Ba₅Mg [P4/mmm] | HSE06 hybrid DFT | theoretical band gap E_g 0.00 eV
XeC2O4F2 [C2/m] | HSE06+D3(BJ) | theoretical band gap E_g 4.86 eV
Cs₂NaVClF₅ [I4mm], alternating spin-up and spin-down (101) planes | r2SCAN meta-GGA | theoretical band gap E_g 1.20 eV
TiSeS₄ [P2/m], -3.6% (100) biaxial strain | r2SCAN0 | theoretical band gap E_g 1.74 eV
CaInNO [Pca2₁] | HSE12 | theoretical band gap E_g 2.34 eV
TaSn₂S₂Se₄ [C2/m] | HSE06 hybrid DFT | theoretical band gap E_g 0.00 eV
Ta₃Ni₄ [I4/mmm], uniaxial strain ε = +2% along [100] | TM | theoretical band gap E_g 0.00 eV
Cu₆TaVTe₈ [P-4m2], (110) biaxial strain, ε_∥ = +3%, ε_⊥ = 0 | MS2 | theoretical band gap E_g 0.86 eV